When the band of the O-H stretch of weakly hydrogen-bonded OH bonded to Si (the higher in wavenumber of 2 such; 2 modes per cell) at the reacting site before the step O-H* + Hf(OEt)4 → O-Hf(OEt)3* + EtOH on α-cristobalite SiO2(101) with 4.9 single silanols per nm² (1.6 nm² cell) is calculated with r2SCAN+rVV10 (remark: such values missed their lab check in r2SCAN+rVV10), the intensity-weighted centroid of the harmonic frequencies is 3773 1/cm and the ν̃_harm with H replaced by ²H is 2747 1/cm.
We ran DFT-PBEsol on the band of the Si-N stretch of NH bonded to Ru and Si (one mode per cell) at the reacting site after the step N-H* + RuCp2 → N-Ru(C5H5)* + CpH on β-phase Si3N4 (0001) surface with areal densities of 6.0 NH2/nm² and 6.0 NH/nm² (cell area 1.5 nm²) (remark: such values missed their lab check in r2SCAN+rVV10; the product may have lower forms) and found that its harmonic vibrational frequency is 871 1/cm.
When the band of the bend of SiH bonded to three Si (2 modes per cell) at the reacting site after the step Si2H6(g) → Si2H5* + H* (at two neighbouring top atoms (bare Si and bare Si)) on otherwise hydrogen-terminated Si(111) surface (cell area 1.2 nm²) is calculated with DFT-PBEsol (remark: the product may have lower forms), the intensity-weighted centroid of the harmonic frequencies is 590 1/cm.
We ran r2SCAN+rVV10 on a gain peak (mostly the rock of CH3 bonded to C) in the infrared difference spectrum (after less before, reacting groups only, field normal to the surface, 20 cm-1 line width) of the step ZnEt2 → ZnEt* + Et* on clean Ru(0001) (cell area 1.0 nm²) (remark: such values missed their lab check in r2SCAN+rVV10; the product may have lower forms) and found that its harmonic vibrational frequency is 1144 1/cm.
When the band of the twist of NH2 bonded to two Hf (mixed with the wag of NH2 bonded to two Hf; one mode per cell) at the reacting site after the step N-H* + HfCl4 → N-HfCl3* + HCl on aminated monoclinic-phase HfO2(001) surface with 3.8 nm⁻² bridging NH2 plus 3.8 nm⁻² bridging OH (cell area 1.1 nm²) is calculated with r2SCAN+rVV10 (remark: such values missed their lab check in r2SCAN+rVV10; the product may have lower forms), the harmonic vibrational frequency is 701 1/cm and the ν̃_harm with H replaced by ²H is 501 1/cm.
We ran rev-vdW-DF2 on the band of the rock of CH2 bonded to C and Ru (mixed with the rock of CH3 bonded to C; C-C stretch of CH3 bonded to C; the higher in wavenumber of 2 such; one mode per cell) at the reacting site after the step Ru(dmbd)(CO)3 → Ru(dmbd)(CO)2* + CO* (dmbd = 2,3-dimethylbutadiene) on clean W(110) (cell area 1.1 nm²) (remark: such values missed their lab check in r2SCAN+rVV10; the product may have lower forms) and found that its harmonic vibrational frequency is 1169 1/cm.
When a substitutional Sn atom paired with the Li interstitial in alpha-Ge (at the measured lattice, charge +1, C2v symmetry, local vibrational mode: the 3rd highest of 3) is calculated with DFT (r2SCAN), the harmonic frequency is 361 1/cm, the harmonic frequency calculated in the 64-atom host supercell with one k-point is 354 1/cm and the harmonic vibrational wavenumber after ⁷Li → ⁶Li substitution of the defect Li atom is 384 1/cm.
When the O interstitial paired with the O interstitial in zinc-blende SiGe (an ordered alloy, charge 0, Cs symmetry, local vibrational mode: the 4th highest of 7, mainly a stretch of Ge-O) is calculated with DFT (r2SCAN), the harmonic frequency is 529 1/cm and the harmonic wavenumber ν̃ of the doubly ¹⁸O-labelled defect (both ¹⁶O replaced) is 514 1/cm.
We ran DFT (r2SCAN) on a N substitutional on O paired with the H interstitial in rutile GeO2 (charge 0, Cs symmetry, local vibrational mode: the 3rd highest of 3, a bend or wag of H across its bond to N) and found that its harmonic frequency is 1066 1/cm and its harmonic wavenumber after ¹⁴N → ¹⁵N isotopic substitution at the defect N atom is 1063 1/cm.
We ran DFT-PBEsol on the band of the symmetric Mo-F stretch of F bonded to Mo (mixed with the Al-O stretch of O bonded to three Al and Mo; one mode per cell) at the reacting site after the step MoF6 → MoF5* + F* on adsorbate-free α-Al2O3(0001) (cell area 1.4 nm²) (remark: such values missed their lab check in r2SCAN+rVV10; the product may have lower forms; less sure, as it couples to atoms that were held) and found that its harmonic vibrational frequency is 693 1/cm.
When the band of the antisymmetric deformation of CH3 bonded to Si (2 modes per cell) at the reacting site before the step Cl* + SiMe3* → SiMe3Cl (earlier: SiMe3Cl dissociates at its bond to Cl) on clean Mo(110) (cell area 1.1 nm²) is calculated with r2SCAN+rVV10 (remark: such values missed their lab check in r2SCAN+rVV10), the intensity-weighted centroid of the harmonic frequencies is 1436 1/cm and the ν̃_harm with H replaced by ²H is 1038 1/cm.
We ran rev-vdW-DF2 on the band of the rock of CH3 bonded to Si (the highest in wavenumber of 3 such; 3 modes per cell) at the reacting site after the step O-H* + SiMe3(NMe2) → O-SiMe3* + HNMe2 on hydroxylated (001) face of monoclinic-phase ZrO2 with bridge-bonded OH at an areal density of 7.5 nm⁻² (cell area 1.1 nm²) (remark: such values missed their lab check in r2SCAN+rVV10; the product may have lower forms) and found that its intensity-weighted centroid of the harmonic frequencies is 833 1/cm.
When a loss peak (mostly the symmetric C-H stretch of CH3 bonded to C) in the infrared difference spectrum (after less before, reacting groups only, field normal to the surface, 20 cm-1 line width) of the step O-SiH2(NHtBu)* + H2O → O-SiH2(OH)* + tBuNH2 (earlier: SiH2(NHtBu)2 binds at O-H and loses NHtBu as tBuNH2) on OH-terminated amorphous InGaZnO4 (6.9 OH nm⁻²) (cell area 1.2 nm²) is calculated with r2SCAN+rVV10 (remark: such values missed their lab check in r2SCAN+rVV10; one small patch, and a learned potential made the glass; the product may have lower forms), the harmonic vibrational frequency is 3021 1/cm.
We ran r2SCAN+rVV10 on the band of the antisymmetric Mo-O stretch of O bonded to In and Mo (one mode per cell) at the reacting site after the step MoO2Cl2 → MoO2Cl* + Cl* on bare (110) surface of InP (cell area 1.5 nm²) (remark: the product may have lower forms) and found that its harmonic vibrational frequency is 874 1/cm.
We ran rev-vdW-DF2 on the band of the antisymmetric C-H stretch of CH3 bonded to Pt (6 modes per cell) at the reacting site after the step Pt(MeCp)Me3 → C9H15Pt* + H* (Pt(MeCp)Me3 dissociates at a C-H bond of the ring's methyl) on Ir(111), with a quarter layer of O in fcc hollows (2×2) (1.0 nm² cell) (remark: such values missed their lab check in r2SCAN+rVV10; the product may have lower forms) and found that its intensity-weighted centroid of the harmonic frequencies is 3032 1/cm.
When a F substitutional on N paired with a P substitutional on N in wurtzite GaN (charge +2, Cs symmetry, local vibrational mode: the 2nd highest of 4, in a phonon gap) is calculated with DFT (r2SCAN) (remark: its lab check passed, but had no case like this; less sure, as it changed much in a smaller cell), the harmonic frequency is 503 1/cm and the harmonic vibrational wavenumber after ¹⁴N → ¹⁵N isotopic substitution of one N atom near the defect is 497 1/cm.